DFT results

AsHgNSn (space group P3m1, #156)
functional: PET-OMAD-S (machine-learned potential)
softest optical mode frequency at q = 0 (negative if unstable): 44.60 cm⁻¹

titanium orthosilicate (space group Cmmm, #65), +1% equibiaxial strain in (001)
functional: MACE-MPA-0+D3(BJ) (machine-learned potential)
softest optical mode frequency at q = 0 (negative if unstable): 179.2 cm⁻¹

In4TeSeS2 (space group P3m1)
functional: PBE+D3(BJ)
softest optical mode frequency at q = 0 (negative if unstable): 20.34 cm⁻¹

N7Ti4Zr3 (space group Immm, #71)
functional: PET-OMat-S (machine-learned potential)
softest optical mode frequency at q = 0 (negative if unstable): 108.5 cm⁻¹

MgLi2 (space group Fd-3m), +2% biaxial strain in the (001) plane, other dimensions held
functional: r²SCAN
softest optical mode frequency at q = 0 (negative if unstable): 37.83 cm⁻¹

Mg4O8PbSi (space group F-43m, #216)
functional: GGA-PBEsol
softest optical mode frequency at q = 0 (negative if unstable): 123.9 cm⁻¹
⟨ε∞⟩: 3.945
directionally averaged long-wavelength refractive index: 1.986
Δn (ne − no): 0.000

NiPt2RuSi4 (space group Pm, #6)
functional: MACE-MPA-0 (machine-learned potential)
softest optical mode frequency at q = 0 (negative if unstable): 71.50 cm⁻¹

Al6TiW (space group P4/mmm, #123)
functional: GGA-PBEsol
softest optical mode frequency at q = 0 (negative if unstable): 132.2 cm⁻¹

Al2PAs (space group R3m)
functional: revPBE+D3(BJ)
softest optical mode frequency at q = 0 (negative if unstable): 86.74 cm⁻¹

Cr3GaO (space group Pm-3m, #221)
functional: vdW-DF-cx
softest optical mode frequency at q = 0 (negative if unstable): -78.01 cm⁻¹

LaIn3 (space group Pm-3m)
functional: DFT-LDA
softest optical mode frequency at q = 0 (negative if unstable): 74.93 cm⁻¹

AlAs6Ga2In3 (space group P31m, #157)
functional: r²SCAN
softest optical mode frequency at q = 0 (negative if unstable): 51.54 cm⁻¹

HfSeTe (space group P2/m, #10), uniaxial strain ε = -1.2% along [100]
functional: PBE+D3(BJ)
softest optical mode frequency at q = 0 (negative if unstable): 33.93 cm⁻¹

barium orthotitanate (space group I4/mmm, #139)
functional: GGA-PBEsol
softest optical mode frequency at q = 0 (negative if unstable): -87.96 cm⁻¹
⟨ε∞⟩: 5.274

HfZr3S8 (space group Pmmm)
functional: MACE-MPA-0 (machine-learned potential)
softest optical mode frequency at q = 0 (negative if unstable): -110.8 cm⁻¹

NiPd2Si6 (space group I4/mmm, #139)
functional: PET-OMat-S (machine-learned potential)
softest optical mode frequency at q = 0 (negative if unstable): 65.00 cm⁻¹

MgZnO2 (space group P3m1)
functional: DFT-LDA
softest optical mode frequency at q = 0 (negative if unstable): 134.4 cm⁻¹

HfWAl (space group P-6m2)
functional: r²SCAN
softest optical mode frequency at q = 0 (negative if unstable): -68.58 cm⁻¹

tungsten mononitride (space group P6_3/mmc, #194)
functional: GGA-PBEsol
softest optical mode frequency at q = 0 (negative if unstable): 80.99 cm⁻¹

barium disulfide (space group C2/c, #15), +2.25% shear, axes [100] and [010]
functional: GGA-PBE
softest optical mode frequency at q = 0 (negative if unstable): 64.74 cm⁻¹

HfO6Pb2Ti (space group I4mm, #107)
functional: GGA-PBEsol
softest optical mode frequency at q = 0 (negative if unstable): -34.05 cm⁻¹
⟨ε∞⟩: 6.908
directionally averaged long-wavelength refractive index: 2.628
Δn (ne − no): -0.055

MgPb2S2Se (space group Imm2)
functional: MACE-MPA-0 (machine-learned potential)
softest optical mode frequency at q = 0 (negative if unstable): -131.7 cm⁻¹

NbV (space group P2_1/m, #11)
functional: GGA-PBEsol
softest optical mode frequency at q = 0 (negative if unstable): 116.8 cm⁻¹

L12 Ni3Pt (space group Pm-3m, #221), under 4 GPa
functional: GGA-PBE
softest optical mode frequency at q = 0 (negative if unstable): 155.9 cm⁻¹